Calculated properties

PBEsol ΔSCF on r²SCAN+rVV10 geometries run on bare, unpassivated (100) TiN, surface Ti atom (bonded to 5 N, and to Si of the adsorbate; level with the adsorbate-free surface's top heavy atom) beside the adsorbed product of the step SiH3(NiPr2) → SiH3* + NiPr2*, coverage 0.86 × 10¹⁴ cm⁻² (remark: its lab check passed, but had no case like this; its calibration, in a metal, may not carry over; the product may have lower forms) finished: Ti 2p3/2 binding energy (referenced to the Fermi level, calibrated to one measured line) = 454.83 eV
r²SCAN on PBEsol geometries run on orthorhombic NiSi (space group Pnma), randomly distributed Sn_Si substitutional defects, concentration 12% on the silicon sublattice, 6.2 per 100 sites overall finished: N(E_F) = 0.26 states/(eV atom)
rev-vdW-DF2 run on bare AlN(10-10), ordered monolayer of the alcohol C18H38O (R-OH → RO* + H*, R = octadecyl, H* on a surface anion), 3.24 molecules per nm², 1 per cell (remark: not checked against measurements) finished: per-molecule reaction energy ΔE_r (from the uncoated surface and gaseous reactant, ΔE_r < 0 favorable) = -4.56 eV, area-normalised energy of reaction between the uncoated substrate and the vapour (negative when exothermic) = -14.8 eV/nm²
LAK on r²SCAN geometries run on GaP (F-43m) at a substitutional Ge doping level of 7.7×10²⁰ cm⁻³ (P-site dopant fraction x = 3.12%), neutral dopants on a regular lattice, r2SCAN cell of the dopant-free crystal, SOC off (remark: not checked against measurements) finished: distance of the Fermi level below the top of the valence band when as many holes are added to the undoped host's rigid bands = 0.208 eV, rigid-band density of states at the Fermi level of the undoped host at the same hole concentration = 5.7e+21 per eV per cm³
HSE06-D3(BJ)//r²SCAN+rVV10 with a ωB97M-V cluster correction run on Ge(100)-(2×1), with one H on each dimer atom, etch step (*Ge)2(*GeH)GeH + HF(g) + H2O(g) → (*Ge)2GeHF + *GeH2 + H2O(g) (HF breaking the Ge-Ge dimer bond, with H2O as the proton's relay), 1.28 nm² cell (remark: r2SCAN+rVV10 missed its lab check on barriers) finished: E(TS) − E(adsorbed reactants) = 1.64 eV
r²SCAN+rVV10 run on clean Si(001)-2×1, band of the Ge-H stretch of GeH bonded to three Si (one mode per cell) at the reacting site after the step H2O(g) → OH* + H* (at neighbouring atoms of two dimers in one row (bare Ge and bare Ge)), 2.4 nm² cell (remark: not checked against measurements; the product may have lower forms) finished: infrared band strength per cell for out-of-plane polarisation = 17 km/mol
r2SCAN run on amorphous InGaZnO4 (cooled at 3 K/ps), Ga atom (neighbours O at 1.75, 1.77 and 1.78 Å; nearest metal Ga at 3.07 Å; 2.72 Å from the defect) at an O vacancy (charge +2; the missing O was bonded to 1 Ga and 2 Zn; nearest metals Zn at 2.2 Å, Ga at 2.7 Å, Zn at 2.8 Å, Zn at 3.0 Å and Ga at 3.5 Å) (remark: not checked against measurements; a learned potential made the glass; includes a lasting rearrangement of the glass; without the cell's charged background, about 0.2 eV higher per unit of positive charge; with the core hole its sign may differ) finished: ΔE_B(Ga 1s, initial state) with respect to the pristine-film Ga average = 1.06 eV, initial-state Ga 1s core-level binding energy shift relative to the same atom in the defect-free structure = 1.57 eV
r²SCAN+rVV10 run on silanol-terminated SiO₂(101) in the α-cristobalite structure, α_OH = 4.9 OH/nm² (single silanols only), reaction O-AlEt2* + O3 → O-AlEt(OOOEt)* (oxidant's insertion; following O-H* + AlEt3 → O-AlEt2* + C2H6; the grafted Al is bonded to one O and one OH of the surface), lateral cell area of 1.63 nm² (remark: its electronic state is in doubt) finished: Bader charge on the reacting Al atom in the transition state = 2.47 e, Bader charge on the reacting C atom in the transition state = -0.50 e
r²SCAN+rVV10 run on pristine m-WO₃(001) after substitution of S for 0.9 O/nm², A = 1.08 nm² per surface cell (remark: from a provisional projection) finished: ⟨ICOHP⟩ of S–W bonds, added S bound to 1 W = -8.54 eV, ICOBI-derived mean bond order of S–W bonds formed by added S having 1 W in the first coordination shell = 2.02
HSE06 on r²SCAN geometries run on amorphous In-Zn oxide (In:Zn = 1:5), Zn atom (bonded to 4 O; 3.68 Å from the defect) at interstitial H (charge -1; as a hydroxyl; nearest metals Zn at 2.3 Å, Zn at 2.3 Å, Zn at 2.5 Å, Zn at 2.5 Å and In at 2.6 Å) (remark: such values missed their lab check; a learned potential made the glass; it may ionize in a larger cell; metals trap two of the electrons, and in HSE06 such forms are almost never as stable as charge +1) finished: C_Q (e²qQ/h) of ⁶⁷Zn = 19.0 MHz
ωB97M-V/SMD//B3LYP-D4 run on the aqueous cleavage of the Ge-O bond of Ge(GeH3)(OH)2-OGeH3 (a cluster model of germanium's native oxide) by HF with H3O⁺, 3 further explicit waters, etchant at 1 mol/L, its parts already together, associative path (remark: this method missed its lab check) finished: ΔG of the reactant complex vs. separated reactants (25 °C) = 14.3 kJ/mol, Gibbs free energy difference ΔG at 25 °C of transition state 1 (Ge-F formation accompanied by H transfer) with respect to the sum of the isolated reactants = 21.5 kJ/mol, Gibbs free energy at 25 °C of adduct intermediate Int1 referenced to the infinitely separated reactants = -2.2 kJ/mol, G_rel of the 2nd TS (H transfer, 25 °C, reference: reactants at infinite separation) = 6.9 kJ/mol, ΔG of the second intermediate vs. separated reactants (adduct, 25 °C) = 4.4 kJ/mol, Gibbs energy ΔG of the Ge–O bond-breaking transition state TS3 at 25 °C referenced to infinitely separated reactants = 14.2 kJ/mol
RPBE//r²SCAN+rVV10 run on adsorbate-free Si(001)-(2×1) strained biaxially by +1.5% in the surface plane, reaction Al (second layer) + Si (top layer) → Al (top layer) + Si (second layer) (direct exchange between the top two layers; the two bonded atoms swap places directly, with no adatom or vacancy to help), lateral cell area of 2.44 nm² (remark: not checked against measurements; a bare dimer is flat rather than buckled in some state; on this stretched face a flat dimer may be lower) finished: reverse reaction barrier, largest minimum-to-saddle-point rise = 1.78 eV
ωB97M-V/SMD//B3LYP-D4 run on first transition state in the aqueous cleavage of the Ge-O bond of Ge(GeH3)(OH)2-OGeH3 (a cluster model of germanium's native oxide) by OH⁻, 3 further explicit waters, etchant at 1 mol/L, associative path; at this point: Ge-O forms finished: Ge-O Wiberg bond order (bond to the leaving group) = 0.69, IAO net charge q(Ge) of the central atom = 1.32 e, IAO partial charge of the leaving oxygen atom = -0.97 e, WBI of the forming Ge–O bond = 0.16
PBE0-D3(BJ)//ωB97X-D3(BJ) run on gas-phase proton-transfer reaction Sn(CH₃)₃I + HI → Sn(CH₃)₂I₂ + CH₄ (remark: the same calculation in ωB97M-V missed its lab check on activation energies) finished: enthalpy barrier at 298 K with respect to the free reactants on the singlet potential energy surface = 64.0 kJ/mol
ωB97M(2) with measured sublimation enthalpies run on overall reaction W(CH₃)₆(g) + NH₃(g) = W(s) + HCN(g) + 5CH₄(g) (remark: the same calculation in ωB97M-V missed its lab check) finished: ΔH_298K for the reaction = -4.44 eV
r²SCAN+rVV10 run on MeOH adsorbed on GaAs(110), with one OH on each top Ga and one H on each top As, molecularly adsorbed at 0.74 per nm² (remark: not checked against measurements; the surface is metastable, as it has a lower form) finished: E_ad (negative values indicate attraction to the surface) = -0.77 eV